We ran transition-state theory on optB88-vdW//r2SCAN+rVV10 (no better than guessing on published processes) on the initial uptake of MoO2Cl2 with no inhibitor on Si(110) fully terminated by H, one per topmost Si atom, versus a-HfO2 bearing 6.7 OH nm⁻² (precursor pressure at the surface 10 Pa) (remark: r2SCAN+rVV10 missed its lab check on sticking probabilities; first steps on ideal surfaces, not a film's selectivity; one patch of a glass that a learned potential made; the limits are for a further step that takes 1 s or no time; this approach missed its lab check on selectivity) and found that its lower limit of the log₁₀ uptake-rate ratio, H-terminated Si(110) to HfO2, at 250 °C is -12.5, its lower limit of the log₁₀ uptake-rate ratio, H-terminated Si(110) to HfO2, at 400 °C is -13.5 and its lower limit of the log₁₀ uptake-rate ratio, H-terminated Si(110) to HfO2, at 550 °C is -12.0.